amorphous Ga2O3, Ga atom (bonded to 4 O; 3.09 Å from the defect) at an O vacancy (charge +2; the missing O was bonded to 3 Ga; nearest metals Ga at 2.3 Å, Ga at 2.3 Å, Ga at 2.5 Å, Ga at 3.1 Å and Ga at 3.1 Å) by r2SCAN (remark: not checked against measurements; a learned potential made the glass; without the cell's charged background, about 0.2 eV higher per unit of positive charge; with the core hole its sign may differ) → initial-state Ga 1s binding-energy shift (relative to its element's mean in the defect-free film) 0.20 eV, initial-state Ga 1s binding-energy shift (relative to the same atom without the defect) 0.31 eV
ferroelectric orthorhombic HfO$_2$, N$_\text{O}$-Sc$_\text{Hf}$ pair, ground-state structure at each charge state q by r2SCAN (remark: not checked against measurements) → lowest principal value of the elastic dipole (positive if it expands the crystal) (charge +2, Fermi level at the valence band top) -1.8 eV, middle principal value of the elastic dipole (positive if it expands the crystal) (charge +2, Fermi level at the valence band top) 6.2 eV, highest principal value of the elastic dipole (positive if it expands the crystal) (charge +2, Fermi level at the valence band top) 12.0 eV
fluorinated anatase TiO$_2$ (101), terminal F density 5.2 nm⁻², bridging F density 5.2 nm⁻², Hf atom (bonded to 4 Cl, and to F of the surface) of intact adsorbed HfCl4, coverage = 0.86/nm2 by PBEsol ΔSCF on r2SCAN+rVV10 geometries (remark: its lab check passed, but had no case like this; its calibration, in a metal, may not carry over; less sure for a transition metal in a compound) → core-level Hf 4f7/2 binding energy (from the vacuum level of the adsorbate-free surface, calibrated to one measured line) 22.45 eV
h-BN, N$_\text{B}$-O$_\text{N}$ pair, at the measured lattice, charge -1, Cs symmetry, atom: the defect's N, with 2 N as neighbours by r2SCAN → single-atom (Einstein) wavenumber (stiffest axis, with all other atoms held) 726 cm-1, single-atom (Einstein) wavenumber (middle axis, with all other atoms held) 647 cm-1, single-atom (Einstein) wavenumber (softest axis, with all other atoms held) 415 cm-1
first transition state in the aqueous cleavage of the Si-C bond of Si(OH)2-CH2 in the ring Si(OH)2CH2(SiH2CH2)2 (a cluster model of SiC or SiCO) by HF2⁻, 3 further explicit waters, etchant at 1 mol/L, associative path; at this point: Si-F forms by ωB97M-V/SMD//B3LYP-D4 → Si-C Wiberg bond order (bond to the leaving group) 0.79, intrinsic atomic orbital charge on the central Si 1.69 e, intrinsic atomic orbital charge on the leaving C -1.11 e, Si-F Wiberg bond order (forming bond) 0.16
perovskite SrTiO3 with 6 Ca for Sr and 6 Hf for Ti in 8 formula units, one quasi-random cell, stress-free, space group P1, pseudocubic axes a ≤ b ≤ c, single domain at 0 K and fixed strain by LDA (remark: not checked against measurements; the perovskite cell's tilts and polarity may come from its cation order; the cell is polar, so this may be a frozen ferroelectric's response; omits the quantum motion that keeps real SrTiO3 non-polar) → permittivity between fields of ±1 MV/cm (along a) 52.7, polarization induced by 1 MV/cm (along a, in the stiffer sense) 4.36 μC/cm², energy density stored at 1 MV/cm (along a, in the stiffer sense) 2.13 J/cm³, polarization induced by 1 MV/cm (along a, in the softer sense) 4.79 μC/cm², energy density stored at 1 MV/cm (along a, in the softer sense) 2.40 J/cm³
AlN, Li$_\text{Al}$-S$_\text{N}$ pair, charge -1, atom: S with 1 Li at 2.18 Å and 3 Al at 2.18 to 2.21 Å, part of the defect by PBEsol ΔSCF on r2SCAN geometries (remark: such values missed their lab check, which had only other elements) → core-level S 2p binding-energy shift (relative to S on N's site at charge +1) -1.55 eV
cubic In$_2$O$_3$, point defect Os$_\text{In}$, charge +3, spin 1, on the In site with 6 O at a mean 2.19 Å, about C2 symmetry, nucleus: In with 6 O at 2.08 to 2.43 Å, 3.43 Å from the atom with the most spin, mean of 2 alike by r2SCAN on HSE06 geometries → net spin on the atom (in its Voronoi cell) 0.005 electrons
Ge–O bond-breaking reaction in acid hydrolysis of SiGe oxide with H$_3$O⁺(aq), modeled by the Ge(OH)$_3$-OSiH$_3$ cluster, associative pathway, 4 additional explicit waters, etchant concentration 1 mol/L by B3LYP-D4/C-PCM (remark: this method missed its lab check; probably too high, as the hydronium must stay beside the bond) → Gibbs energy rise at 25 °C (between the two points that set ωB97M-V's barrier) 49.0 kJ/mol
cubic OsSi (Pm-3m), freestanding 0.56-nm-diameter nanowire oriented along the [111] direction, Os$_5$Si$_5$ per period, 10 atoms in total by PBEsol on rescaled r2SCAN geometries (remark: partly reconstructed from the ideal cut; its moments gain little, and may vanish with more k-points) → largest atomic magnetic moment 0.43 μB, lowest atomic magnetic moment (negative if opposed to the largest) 0.00 μB, net sum of the atomic magnetic moments (per 10-atom cell) 1.04 μB
bare α-Al2O3(0001), band of the Al-O stretch of O bonded to two Al and Hf (one mode per cell) at the reacting site after the step HfCl4 → HfCl3* + Cl*, 1.4 nm² cell by rev-vdW-DF2 (remark: other bonds also changed, which the equation doesn't show; the product may have lower forms) → mean length of the stretching bonds 1.792 Å
initially clean Cu(111) surface with H at a coverage of 6.1 × 10¹⁴ cm⁻², recoil ejection of CuH from the surface, CuH kicked as a unit along the outward surface normal, shared ligands included, 9 Cu-Cu, 1 Cu-H and 2 H-Cu surface bonds, Cu 0.94 Å below the topmost atom, 0.66 nm² supercell, T = 0 K, one 5.365 eV recoil trajectory, fragment taken as the kicked atoms with whatever ligands clung to them, less any lost by r2SCAN molecular dynamics → magnetic moment within the departing fragment's atomic spheres (at 13.99 fs) 0.00 μB, magnetic moment within the departing fragment's atomic spheres (at 27.11 fs) 0.00 μB, magnetic moment within the departing fragment's atomic spheres (at 40.22 fs) 0.00 μB, magnetic moment within the departing fragment's atomic spheres (at 55.62 fs) 0.00 μB, magnetic moment within the departing fragment's atomic spheres (at 75.42 fs) 0.00 μB, magnetic moment within the departing fragment's atomic spheres (at 99.62 fs) 0.00 μB
the aqueous cleavage of the Ti-O bond of Ti(OH)3-OTi(OH)3 (a cluster model of TiO2) by F⁻, 2 further explicit waters, etchant at 1 mol/L, an alternative to the lowest path found, a path on which the metal first binds the new group by r2SCAN-D4/SMD//B3LYP-D4 (remark: this method missed its lab check; the metal has fewer neighbors than in many solids, so may react far more easily than its film; the metal may hold too few waters; ωB97M-V's barriers on metals are below measured ones; forms with a further bridge, which can be much lower, were left out) → Gibbs energy barrier at 25 °C (largest rise from the reactants or any minimum reached first) 43.2 kJ/mol
gaseous BMe2(tBu), name: (tert-butyl)dimethylborane by ωB97X-D3(BJ) → shortest B-C distance (center to ligand) 1.577 Å, longest B-C distance (center to ligand) 1.595 Å, smallest C-B-C angle 119 degrees, largest C-B-C angle 121 degrees
Al interface diffusion at the Mo(110) ∥ β-Si$_3$N$_4$(0001) CSL interface, 15:2 coincidence cell, rotation angle 19.5°, Si$_3$N$_4$ strained by 3.6% and 1.5% by PBEsol (remark: the same calculation in r2SCAN missed its lab check; an idealized interface) → energy of the substitutional Al above the most stable state of Al there 0.00 eV, energy of the pair of substitutional Al and a vacancy on Mo sites above the most stable state of Al there 1.10 eV, energy of the Al interstitial or interstitialcy above the most stable state of Al there 0.67 eV
near-interface Ga dangling bond (three N neighbours) with an extra Cl, SiO$_2$ on polar-face GaN, 0.6 Å inside GaN from interface 1, SiO$_2$/GaN on the (0001) Ga face by HISS (remark: one site in one model; the site was built around H, so may be tight; a lower structure may be missing; the passivant doesn't stay bonded at the defect; the defect moves or rebonds away from this site; not checked against measurements) → passivation reaction energy (negative if exothermic) exchanging atoms with Cl2 molecules (Fermi level at mid-gap of GaN) -1.29 eV, passivation reaction energy (negative if exothermic) from HCl, releasing 1/2 H2 (Fermi level at mid-gap of GaN) -0.27 eV
O vacancy near the interface of m-ZrO$_2$(001) on a-SiO$_2$, 1.9 Å into the amorphous SiO2 from interface 2, at a site bonded to 2 Si, Fermi level at the VBM of monoclinic ZrO2, against O2 molecules by r2SCAN (remark: one site in one model; not converged with the cell's size; not checked against measurements) → formation energy (charge +2) 1.41 eV
(0001)-oriented beta-Si$_3$N$_4$ with surface concentrations of 6.0 NH$_2$/nm2 and 6.0 NH/nm2, reaction Al-N-H* + SiH2I2 → Al-N-SiH2I* + HI (next cycle's ligand exchange; following N-H* + AlMe3 → N-AlMe2* + CH4 and then N-AlMe2* + NH3 → N-AlMe(NH2)* + CH4 and then N-AlMe(NH2)* + NH3 → N-Al(NH2)2* + CH4; the grafted Al is bonded to one N and two NH2 of the surface), 1.50 nm² surface cell by rev-vdW-DF2//r2SCAN+rVV10 (remark: r2SCAN+rVV10 missed its lab check on barriers; a barrierless path may exist; a higher saddle may lie on the way; the saddle covers only a later part of the step; the saddle covers only part of the step) → reverse barrier (from the adsorbed products) 0.49 eV
HCOOH* dissociation to CHOH* and O* on the Ir(211) surface at a Cp precoverage of 1.6 nm⁻², 1.82 nm² surface supercell by optB88-vdW//rev-vdW-DF2 (remark: the same calculation in rev-vdW-DF2 missed its lab check on clean surfaces' barriers; the clean surface's cell may differ in width) → energy of the transition state less that on the clean surface, both relative to the gas -0.02 eV
InGaZnO$_4$ in a low-density amorphous state at 4.75 g/cm³, Ga atom (with a share of the trapped electrons; neighbours O at 1.82, 1.86 and 1.91 Å; nearest metal In at 2.63 Å; 1.71 Å from the defect) at an O vacancy (charge 0; the missing O was bonded to 2 In and 1 Ga; nearest metals In at 1.5 Å, Ga at 1.7 Å, Zn at 2.5 Å, In at 2.7 Å and Ga at 3.0 Å) by r2SCAN ΔSCF (remark: not checked against measurements; a learned potential made the glass; includes a lasting rearrangement of the glass) → core-level Ga 2p binding-energy shift (relative to its element's mean in the defect-free film) -0.29 eV
ZnO, point defect Mn$_\text{Zn}$, 1 × 10^20 defects per cm^3, each with charge +1 and 4 unpaired electrons, no phonon scattering by free carriers by PBEsol (partly with r2SCAN force constants) + T-matrix and Boltzmann transport (remark: the same calculation in r2SCAN missed its lab check on dopants that give free carriers; the defect's scattering is probably a little low; leaves out scattering by the defect's spin or reorientation; from a small supercell, whose images affect the defect strongly; sensitive to a small gap between the defect's levels) → mean phonon-defect scattering rate (1.5 THz) 5.0 ns⁻¹, mean phonon-defect scattering rate (2 THz) 43 ns⁻¹, mean phonon-defect scattering rate (3 THz) 29 ns⁻¹, mean phonon-defect scattering rate (4 THz) 30 ns⁻¹
triclinic ordered GeSe$_{0.25}$S$_{0.75}$ (P-1), point defect Pt$_\text{Ge}$, at the 2i position of the ordered alloy, a site surrounded by 2 S and 1 Se atoms at 2.48 Å on average by DD-RSH-CAM (remark: spin-orbit coupling matters here, and is left out; less sure for a partly filled d or f shell) → transition level above valence band (0/-2) 0.86 eV, transition level below conduction band (0/-2) 0.71 eV
dehydrated a-SiO$_2$ surface carrying free OH groups (1.4 per nm²) alongside strained, exposed Si atoms, surface Si atom (bonded to 4 O, and to O of the adsorbate; 1.5 Å below the adsorbate-free surface's top heavy atom) beside intact adsorbed O3, coverage = 0.69/nm2 by r2SCAN on r2SCAN+rVV10 geometries (remark: one small patch, and a learned potential made the glass; the surface is metastable, as it has a lower form; less sure, as electrons probably drifted into a level that the hole pulls down) → Bader charge of Si (with the core hole, counting its charge) 3.38 e
N diffusion along the (21-31) twin boundary in hcp Ru by r2SCAN (remark: this method missed its lab check) → energy of the substitutional N above the most stable state of N there 1.22 eV, energy of the interstitial N above the most stable state of N there 0.00 eV